DFT results

## Ba₂Mg₃Pd₂ (C2/m, monoclinic)
DFT-r2SCAN results
plasma frequency: 3.23 eV
rms Fermi velocity: 4.58 ×10⁵ m/s
resistivity times mean free path: 23.4 ×10⁻¹⁶ Ω m²
lowest plasma frequency: 2.80 eV
highest plasma frequency: 3.60 eV
resistivity times mean free path along best axis: 21.0 ×10⁻¹⁶ Ω m²

## AuCu₆Pt (P4/mmm, tetragonal)
DFT-r2SCAN results
plasma frequency: 6.29 eV
rms Fermi velocity: 9.19 ×10⁵ m/s
resistivity times mean free path: 11.9 ×10⁻¹⁶ Ω m²
lowest plasma frequency: 6.23 eV
highest plasma frequency: 6.32 eV
resistivity times mean free path along best axis: 11.8 ×10⁻¹⁶ Ω m²

## Ge₃PdY (P2/m, monoclinic)
DFT-r2SCAN results
plasma frequency: 3.90 eV
rms Fermi velocity: 6.60 ×10⁵ m/s
resistivity times mean free path: 23.0 ×10⁻¹⁶ Ω m²
lowest plasma frequency: 2.27 eV
highest plasma frequency: 4.71 eV
resistivity times mean free path along best axis: 16.5 ×10⁻¹⁶ Ω m²

## CoZn₄ (I4/mmm, tetragonal)
DFT-r2SCAN results
plasma frequency: 5.73 eV
rms Fermi velocity: 8.51 ×10⁵ m/s
resistivity times mean free path: 13.8 ×10⁻¹⁶ Ω m²
lowest plasma frequency: 4.12 eV
highest plasma frequency: 6.38 eV
resistivity times mean free path along best axis: 11.3 ×10⁻¹⁶ Ω m²

## GaGeRh₂Sr (P4/nmm, tetragonal)
DFT-r2SCAN results
plasma frequency: 4.32 eV
rms Fermi velocity: 5.83 ×10⁵ m/s
resistivity times mean free path: 15.8 ×10⁻¹⁶ Ω m²
lowest plasma frequency: 3.79 eV
highest plasma frequency: 4.57 eV
resistivity times mean free path along best axis: 13.6 ×10⁻¹⁶ Ω m²

## Ga₂MnZr₆ (P-62m, hexagonal)
DFT-r2SCAN results
plasma frequency: 2.80 eV
rms Fermi velocity: 2.40 ×10⁵ m/s
resistivity times mean free path: 17.5 ×10⁻¹⁶ Ω m²
lowest plasma frequency: 1.59 eV
highest plasma frequency: 4.30 eV
resistivity times mean free path along best axis: 8.36 ×10⁻¹⁶ Ω m²

## YPt2Cu3 (Imm2)
DFT-r2SCAN results
plasma frequency: 3.70 eV
rms Fermi velocity: 6.19 ×10⁵ m/s
resistivity times mean free path: 22.7 ×10⁻¹⁶ Ω m²
lowest plasma frequency: 3.05 eV
highest plasma frequency: 4.19 eV
resistivity times mean free path along best axis: 18.2 ×10⁻¹⁶ Ω m²

## Co₃Cu₂PdSe₈ (R3m, rhombohedral)
DFT-r2SCAN results
plasma frequency: 2.80 eV
rms Fermi velocity: 3.29 ×10⁵ m/s
resistivity times mean free path: 21.8 ×10⁻¹⁶ Ω m²
lowest plasma frequency: 2.73 eV
highest plasma frequency: 2.94 eV
resistivity times mean free path along best axis: 20.8 ×10⁻¹⁶ Ω m²

## Co₂GaMg₃ (Fd-3m, cubic)
DFT-r2SCAN results
plasma frequency: 1.76 eV
rms Fermi velocity: 2.16 ×10⁵ m/s
resistivity times mean free path: 40.8 ×10⁻¹⁶ Ω m²
spin polarisation of current: 68 %

## BCa₂Pd₆Si (R-3m, rhombohedral)
DFT-r2SCAN results
plasma frequency: 3.76 eV
rms Fermi velocity: 5.16 ×10⁵ m/s
resistivity times mean free path: 19.6 ×10⁻¹⁶ Ω m²
lowest plasma frequency: 3.17 eV
highest plasma frequency: 4.74 eV
resistivity times mean free path along best axis: 13.0 ×10⁻¹⁶ Ω m²

## AgBa₂GePd₆ (C2/m, monoclinic)
DFT-r2SCAN results
plasma frequency: 3.19 eV
rms Fermi velocity: 5.16 ×10⁵ m/s
resistivity times mean free path: 25.7 ×10⁻¹⁶ Ω m²
lowest plasma frequency: 2.68 eV
highest plasma frequency: 3.60 eV
resistivity times mean free path along best axis: 20.2 ×10⁻¹⁶ Ω m²

## BaO₃RhSr (C2/m, monoclinic)
DFT-r2SCAN results
plasma frequency: 2.29 eV
rms Fermi velocity: 4.83 ×10⁵ m/s
resistivity times mean free path: 47.1 ×10⁻¹⁶ Ω m²
lowest plasma frequency: 0.18 eV
highest plasma frequency: 3.93 eV
resistivity times mean free path along best axis: 16.1 ×10⁻¹⁶ Ω m²

## LaNiSb (I4₁md, tetragonal)
DFT-r2SCAN results
plasma frequency: 1.94 eV
rms Fermi velocity: 2.52 ×10⁵ m/s
resistivity times mean free path: 35.7 ×10⁻¹⁶ Ω m²
lowest plasma frequency: 1.32 eV
highest plasma frequency: 2.18 eV
resistivity times mean free path along best axis: 27.9 ×10⁻¹⁶ Ω m²

## C₅HfZr₅ (C2/m, monoclinic)
DFT-r2SCAN results
plasma frequency: 3.16 eV
rms Fermi velocity: 4.10 ×10⁵ m/s
resistivity times mean free path: 22.0 ×10⁻¹⁶ Ω m²
lowest plasma frequency: 2.74 eV
highest plasma frequency: 3.64 eV
resistivity times mean free path along best axis: 17.7 ×10⁻¹⁶ Ω m²

## Ti2P (Pnma)
DFT-r2SCAN results
plasma frequency: 2.95 eV
rms Fermi velocity: 2.43 ×10⁵ m/s
resistivity times mean free path: 15.0 ×10⁻¹⁶ Ω m²
lowest plasma frequency: 2.44 eV
highest plasma frequency: 3.32 eV
resistivity times mean free path along best axis: 11.6 ×10⁻¹⁶ Ω m²

## Ga₃Pd (Cmcm, orthorhombic)
DFT-r2SCAN results
plasma frequency: 5.78 eV
rms Fermi velocity: 9.51 ×10⁵ m/s
resistivity times mean free path: 14.5 ×10⁻¹⁶ Ω m²
lowest plasma frequency: 5.13 eV
highest plasma frequency: 6.83 eV
resistivity times mean free path along best axis: 10.5 ×10⁻¹⁶ Ω m²

## fcc Zr
DFT-r2SCAN results
plasma frequency: 6.59 eV
rms Fermi velocity: 5.22 ×10⁵ m/s
resistivity times mean free path: 6.16 ×10⁻¹⁶ Ω m²

## BaAg5Ga7 (Imm2)
DFT-r2SCAN results
plasma frequency: 4.47 eV
rms Fermi velocity: 7.66 ×10⁵ m/s
resistivity times mean free path: 19.8 ×10⁻¹⁶ Ω m²
lowest plasma frequency: 3.95 eV
highest plasma frequency: 5.01 eV
resistivity times mean free path along best axis: 16.5 ×10⁻¹⁶ Ω m²

## Ag₅Al₃Ba₂ (Ibam, orthorhombic)
DFT-r2SCAN results
plasma frequency: 3.14 eV
rms Fermi velocity: 4.29 ×10⁵ m/s
resistivity times mean free path: 23.8 ×10⁻¹⁶ Ω m²
lowest plasma frequency: 2.75 eV
highest plasma frequency: 3.55 eV
resistivity times mean free path along best axis: 18.8 ×10⁻¹⁶ Ω m²

## IrNb₆Sn (Pm-3, cubic)
DFT-r2SCAN results
plasma frequency: 3.23 eV
rms Fermi velocity: 2.63 ×10⁵ m/s
resistivity times mean free path: 13.6 ×10⁻¹⁶ Ω m²

## NbPtTi₂ (P4₂/mmc, tetragonal)
DFT-r2SCAN results
plasma frequency: 3.12 eV
rms Fermi velocity: 2.99 ×10⁵ m/s
resistivity times mean free path: 16.4 ×10⁻¹⁶ Ω m²
lowest plasma frequency: 2.62 eV
highest plasma frequency: 3.34 eV
resistivity times mean free path along best axis: 14.4 ×10⁻¹⁶ Ω m²

## NbTaW₂ (P4/mmm, tetragonal)
DFT-r2SCAN results
plasma frequency: 7.94 eV
rms Fermi velocity: 7.55 ×10⁵ m/s
resistivity times mean free path: 6.72 ×10⁻¹⁶ Ω m²
lowest plasma frequency: 7.93 eV
highest plasma frequency: 7.94 eV
resistivity times mean free path along best axis: 6.59 ×10⁻¹⁶ Ω m²

## CuSe₄Y₅ (C2/m, monoclinic)
DFT-r2SCAN results
plasma frequency: 2.08 eV
rms Fermi velocity: 3.21 ×10⁵ m/s
resistivity times mean free path: 39.8 ×10⁻¹⁶ Ω m²
lowest plasma frequency: 1.80 eV
highest plasma frequency: 2.41 eV
resistivity times mean free path along best axis: 31.5 ×10⁻¹⁶ Ω m²

## PdRhVZn (P4mm, tetragonal)
DFT-r2SCAN results
plasma frequency: 3.13 eV
rms Fermi velocity: 3.47 ×10⁵ m/s
resistivity times mean free path: 18.3 ×10⁻¹⁶ Ω m²
lowest plasma frequency: 2.95 eV
highest plasma frequency: 3.22 eV
resistivity times mean free path along best axis: 16.9 ×10⁻¹⁶ Ω m²

## Cu₅Mo (P4/mmm, tetragonal)
DFT-r2SCAN results
plasma frequency: 6.42 eV
rms Fermi velocity: 6.52 ×10⁵ m/s
resistivity times mean free path: 8.74 ×10⁻¹⁶ Ω m²
lowest plasma frequency: 5.19 eV
highest plasma frequency: 6.95 eV
resistivity times mean free path along best axis: 7.53 ×10⁻¹⁶ Ω m²

## HfMnRh₆ (P4/mmm, tetragonal)
DFT-r2SCAN results
plasma frequency: 4.01 eV
rms Fermi velocity: 3.16 ×10⁵ m/s
resistivity times mean free path: 10.9 ×10⁻¹⁶ Ω m²
lowest plasma frequency: 3.90 eV
highest plasma frequency: 4.20 eV
resistivity times mean free path along best axis: 9.69 ×10⁻¹⁶ Ω m²

## La₅NSb₂Se (P4/mmm, tetragonal)
r2SCAN+rVV10 results
plasma frequency: 2.86 eV
rms Fermi velocity: 3.43 ×10⁵ m/s
resistivity times mean free path: 22.5 ×10⁻¹⁶ Ω m²
lowest plasma frequency: 1.75 eV
highest plasma frequency: 3.28 eV
resistivity times mean free path along best axis: 18.0 ×10⁻¹⁶ Ω m²

## Ag₂Cu₃Sr (P6/mmm, hexagonal)
DFT-r2SCAN results
plasma frequency: 5.89 eV
rms Fermi velocity: 7.97 ×10⁵ m/s
resistivity times mean free path: 12.2 ×10⁻¹⁶ Ω m²
lowest plasma frequency: 4.82 eV
highest plasma frequency: 7.58 eV
resistivity times mean free path along best axis: 7.89 ×10⁻¹⁶ Ω m²

## SiTi₃ (I4/mmm, tetragonal)
DFT-r2SCAN results
plasma frequency: 3.69 eV
rms Fermi velocity: 3.38 ×10⁵ m/s
resistivity times mean free path: 13.2 ×10⁻¹⁶ Ω m²
lowest plasma frequency: 3.15 eV
highest plasma frequency: 3.93 eV
resistivity times mean free path along best axis: 12.4 ×10⁻¹⁶ Ω m²

## BaGa₂RhZn (P4/mmm, tetragonal)
DFT-r2SCAN results
plasma frequency: 3.29 eV
rms Fermi velocity: 3.79 ×10⁵ m/s
resistivity times mean free path: 18.8 ×10⁻¹⁶ Ω m²
lowest plasma frequency: 2.99 eV
highest plasma frequency: 3.44 eV
resistivity times mean free path along best axis: 16.8 ×10⁻¹⁶ Ω m²

## Heusler GaNi₂Ti
DFT-r2SCAN results
plasma frequency: 4.11 eV
rms Fermi velocity: 3.07 ×10⁵ m/s
resistivity times mean free path: 9.41 ×10⁻¹⁶ Ω m²

## Al₂CoNiRh₂Ti₂ (P-4m2, tetragonal)
DFT-r2SCAN results
plasma frequency: 3.51 eV
rms Fermi velocity: 3.43 ×10⁵ m/s
resistivity times mean free path: 14.1 ×10⁻¹⁶ Ω m²
lowest plasma frequency: 3.50 eV
highest plasma frequency: 3.54 eV
resistivity times mean free path along best axis: 14.0 ×10⁻¹⁶ Ω m²